Calculated properties

r2SCAN gives η-phase Ti4Fe2O a net spin moment of 0.20 μB/atom.
r2SCAN+rVV10 gives rhombohedral Al2O3(01-12)/orthorhombic FeSe2(010) a work of separation of 0.841 J m⁻², a minimum distance across the interface d_min of 2.52 angstrom and an interface dipole potential of -0.110 eV.
r2SCAN+rVV10 predicts that L21 Co2FeSi(100)/monoclinic Al2O3(100) (remark: this method failed a lab check: work of separation) has a work of separation of 1.72 J m⁻².
HSE06 + spin-orbit coupling gives CdTe/Zn0.375Mg0.625Te on CdTe(001) an Ec(Zn0.375Mg0.625Te) - Ec(CdTe) of 0.671 eV, an Ev(CdTe) - Ev(Zn0.375Mg0.625Te) of 0.310 eV, a calculated energy gap of CdTe of 1.27 eV and a calculated energy gap of Zn0.375Mg0.625Te of 2.25 eV.